Computed values

amorphous HfO₂ surface bearing 6.7 OH groups per nm², HfCl4 adsorbed on a full inhibitor layer of p-toluidine (bound by toluidine + OH* → C7H8N* + H2O; 4.2 per nm²), less one molecule per cell,, in-plane cell area 1.19 nm² by r2SCAN+rVV10 (remark: it binds more strongly between the inhibitors; one patch of a glass that a learned potential made) -> shortest distance from the molecule's Cl to the surface's Hf 2.67 Å, shortest distance from the molecule's Hf to an inhibitor's N 2.23 Å, shortest distance from the molecule's Hf to the surface's O 2.08 Å, height of the precursor's Hf above the undisturbed layer's top heavy atom -3.6 Å, net Bader charge of the adsorbed molecule -0.27 e